DFT results

- GaN in the P63mc structure containing 6.1×10²⁰ aluminum impurities per cubic centimeter on 1.39% of the gallium lattice positions, periodic charge-neutral doping, pristine r2SCAN lattice constants, SOC not included: DFT (r2SCAN) (remark: not checked against measurements) number of mobile carriers per dopant in the bands of the host 0.00
- Mn-doped InGaZnO4 (R3m, 11.1% of In sites substituted, 1.4×10²¹ cm⁻³), Ga and Zn on separate crystal planes, periodically arranged neutral dopants, cell fixed to the undoped r2SCAN one, spin-orbit interaction omitted: DFT (r2SCAN) (remark: not checked against measurements; one dopant per cell can't show mixed charge states) number of mobile carriers per dopant in the bands of the host 0.00
- rutile GeO2 (P42/mnm) with Zr/(Zr+Ge) = 2.08% (7.5×10²⁰ cm⁻³), periodic charge-neutral doping, pristine r2SCAN lattice constants, SOC not included: TASK on r2SCAN geometries (remark: not checked against measurements) number of mobile carriers per dopant in the bands of the host 0.00
- 2H-WS2 (P63/mmc) with Si on 2.08% of the S sites (7.7×10²⁰ cm⁻³), bulk layered crystal, periodic array of neutral dopants, at the undoped r2SCAN+rVV10 lattice, no spin-orbit coupling: HSE06 on r2SCAN+rVV10 geometries (remark: not checked against measurements; one dopant per cell can't show mixed charge states) number of mobile carriers per dopant in the bands of the host 0.00
- MgZnO2(Pmc21):Ge_Zn 6.25%, 1.3×10²¹ cm⁻³, chemically ordered alloy, supercell of neutral dopants, lattice constants from undoped r2SCAN, m dopant site, SOC not included: HSE06 on r2SCAN geometries (remark: not checked against measurements; another form is close in energy, and other methods may prefer it; one dopant per cell can't show mixed charge states) number of mobile carriers per dopant in the bands of the host 0.00
- cubic ZnS (F-43m) with Ga on 6.25% of the Zn sites (1.6×10²¹ cm⁻³), periodic array of neutral dopants, at the undoped r2SCAN lattice, no spin-orbit coupling: TASK on r2SCAN geometries (remark: not checked against measurements; one dopant per cell can't show mixed charge states) number of mobile carriers per dopant in the bands of the host 0.00
- O-substituted 4H-SiC (P63mc, 2.78% of Si atoms replaced, dopant density 1.3×10²¹ cm⁻³), periodic array of neutral dopants, hexagonal site beside 4 C, at the undoped r2SCAN lattice, site symmetry m, no SOC: LAK on r2SCAN geometries (remark: not checked against measurements; another form is close in energy, and other methods may prefer it; one dopant per cell can't show mixed charge states) number of mobile carriers per dopant in the bands of the host 0.00
- Se-substituted 4H-SiC (P63mc, 6.25% of C atoms replaced, dopant density 3.0×10²¹ cm⁻³), neutral impurity under periodic boundary conditions, hexagonal-layer site surrounded by 4 Si, site-symmetry group 3m, cell held at the undoped r2SCAN lattice, without spin-orbit coupling: HSE06 on r2SCAN geometries (remark: not checked against measurements; the structure may be peculiar to so small a cell; another form is close in energy, and other methods may prefer it; one dopant per cell can't show mixed charge states) number of mobile carriers per dopant in the bands of the host 0.00
- heavily sulfur-doped 4H-SiC (P6_3mc) with 1.56% carbon-site substitution (7.6×10²⁰ cm⁻³), periodic array of neutral dopants, hexagonal site beside 4 Si, at the undoped r2SCAN lattice, site symmetry m, no SOC: DFT (r2SCAN) (remark: not checked against measurements; another form is close in energy, and other methods may prefer it; one dopant per cell can't show mixed charge states) number of mobile carriers per dopant in the bands of the host 0.00
- 2H-MoS2 (P63/mmc) substitutionally doped with tellurium to 3.7×10²⁰ cm⁻³ (1% of the sulfur sites), layered bulk crystal, periodic neutral dopants, pristine r2SCAN+rVV10 cell, no SOC: r2SCAN on r2SCAN+rVV10 geometries (remark: not checked against measurements) number of mobile carriers per dopant in the bands of the host 0.00
- anatase-phase TiO2 (space group I41/amd) with 3.12% of the Ti atoms replaced by Si (9.1×10²⁰ cm⁻³), periodic charge-neutral doping, pristine r2SCAN lattice constants, SOC not included: DFT (r2SCAN) (remark: not checked against measurements) number of mobile carriers per dopant in the bands of the host 0.00
- GaN (space group P63mc) doped with 1.2×10²¹ cm⁻³ Bi (2.78% of the N sublattice), periodic charge-neutral doping, pristine r2SCAN lattice constants, SOC not included: DFT (r2SCAN) (remark: not checked against measurements) number of mobile carriers per dopant in the bands of the host 0.00
- GaN (space group P63mc) doped with 1.2×10²¹ cm⁻³ Ca (2.78% of the Ga sublattice), periodic charge-neutral doping, pristine r2SCAN lattice constants, SOC not included: HSE06 on r2SCAN geometries (remark: not checked against measurements; one dopant per cell can't show mixed charge states) number of mobile carriers per dopant in the bands of the host 0.00